Simulation summary

rhombohedral CuBe<sub>2</sub>O<sub>2</sub>F [R-3m, #166] was studied in r2SCAN+U, where its atomic volume equals 8 Å3/atom.
CdI2-type PtO<sub>2</sub> was studied in r2SCAN+U, where its calculated density equals 10.46 g/cm³. In experiments on PtO2 (P-3m1), the density is 10.2 g/cm³.
an orthorhombic TaNbFeOsSb<sub>2</sub>(011) slab [Pmm2, #25] (without spin polarization) was studied in r2SCAN (remark: may be polar), where its surface formation energy equals 2.0 J m-2.
Within r2SCAN, cubic NiS [Pm-3m, #221] (remark: the magnetic order is undecided) is found to have a magnetic moment of 0.1 μ_B/atom.
Within r2SCAN, tetragonal Ba<sub>2</sub>SiAs<sub>4</sub> [I-42d, #122] is found to have a calculated density of 4.92 g/cm³, a decomposition energy ΔE<sub>d</sub> (compound minus competing phases) of -24 meV/atom and an atomization energy per atom of 3.80 eV atom⁻¹.
orthorhombic AlGe<sub>2</sub>As [Pmn2<sub>1</sub>, #31] was studied in r2SCANh, where its theoretical direct band gap equals 1.41 eV, its theoretical band gap in the presence of spin-orbit coupling equals 1.32 eV, its calculated density equals 4.50 g/cm³ and its decomposition energy ΔE<sub>d</sub> (compound minus competing phases) equals 41 meV/atom.
Within r2SCAN+rVV10, tetragonal LaTe<sub>2</sub>S [I4<sub>1</sub>/amd, #141] is found to have a spin polarization of the current (negative for minority spin) of 0.00 %, a v<sub>F</sub> (rms) of 16.93 10⁵ m/s, a lowest Drude plasma frequency in any crystal direction of 0.21 eV, a ρ × λ of 19.8 10⁻¹⁶ Ω m², a ρ × λ (best axis) of 13.2 10⁻¹⁶ Ω m² and an ω<sub>p</sub> (maximum over directions) of 7.94 eV.
Within r2SCAN, rhombohedral Mn<sub>2</sub>Co<sub>4</sub>AlSi [R-3m, #166] is found to have a theoretical energy gap of 0.0 eV.
a monoclinic ZnAl<sub>2</sub>Te<sub>4</sub>(110) slab [Pc, #7] was studied in r2SCAN, where its surface formation energy equals 0.4 J m-2.
AuSn3 [Im-3] was studied in r2SCAN, where its magnetic moment equals 0.0 μ_B/atom.
Within r2SCAN+DMFT at 600 K with a fixed double counting, tetragonal Fe<sub>2</sub>B is found to have a sensitivity of the electrical resistivity to a factor-of-ten decrease in the assumed scattering rate of 18 % and an electronic thermal conductivity κ<sub>e</sub> in the paramagnetic state at 600 K from DMFT of 19.3 W/m·K.
Within r2SCAN, monoclinic MnGa<sub>2</sub>Sn [P2<sub>1</sub>/c, #14] is found to have a bulk modulus K of 63 GPa.
MgBeO2 [I-42d] was studied in HSE06, where its theoretical energy gap equals 6.5 eV.
an orthorhombic Al<sub>9</sub>Sb<sub>5</sub>Te<sub>6</sub>(011) slab [Pmm2, #25] was studied in r2SCAN+rVV10 (remark: perhaps lowered by a distortion), where its surface formation energy equals 0.6 J m-2.
rhombohedral Sc<sub>2</sub>CBr [R-3m, #166] was studied in r2SCAN, where its calculated density equals 4.40 g/cm³, its decomposition energy ΔE<sub>d</sub> (compound minus competing phases) equals 15 meV/atom, its atomization energy per atom equals 5.43 eV atom⁻¹ and its total DOS at the Fermi energy equals 0.54 per eV per atom.
Sc8MoB12O3 [P-3m1] (spin-orbit: if heavy) was studied in r2SCAN, where its r2SCAN resistivity of a square wire of width 8 nm at 300 K, including any spin-orbit correction equals 52.5 micro-ohm cm.
cubic ordered Mg<sub>0.25</sub>Zn<sub>0.75</sub>Au [Im-3m, #229] was studied in r2SCAN, where its magnetic moment equals 0.0 μ_B/atom.
monoclinic Ca<sub>2</sub>Sn<sub>3</sub>O<sub>8</sub> [C2/m, #12] was studied in HSE06, where its theoretical energy gap equals 4.3 eV.
Be2Ge [Fm-3m] was studied in r2SCAN, where its calculated density equals 3.92 g/cm³, its atomization energy per atom equals 3.60 eV atom⁻¹ and its total DOS at the Fermi energy equals 0.075 per eV per atom.
Within r2SCAN, orthorhombic HfSn<sub>3</sub>O<sub>8</sub> [Pmmm, #47] is found to have a bulk modulus K of 212 GPa.
orthorhombic Cs<sub>4</sub>NaLu<sub>3</sub>Ta<sub>2</sub>O<sub>12</sub> [P2<sub>1</sub>2<sub>1</sub>2, #18] was studied in r2SCANh, where its theoretical direct band gap equals 4.62 eV, its calculated density equals 6.92 g/cm³ and its decomposition energy ΔE<sub>d</sub> (compound minus competing phases) equals 57 meV/atom.
TiNbS4 [P63/mmc] was studied in r2SCAN+rVV10, where its bulk modulus K equals 47 GPa.
orthorhombic GeSb<sub>4</sub>Te<sub>6</sub>I<sub>2</sub> [C222<sub>1</sub>, #20] was studied in an independent-particle absorption spectrum (r2SCAN, shifted to HSE06's gap) (remark: by direct transitions alone, 0.14 eV above the indirect gap), where its threshold energy hν for an absorption coefficient of 1 per micron equals 0.70 eV.
Within r2SCAN, Sr2Te5Cl2 [P-4m2] is found to have a polarised reflectance contrast ΔR at 633 nm of 61 points.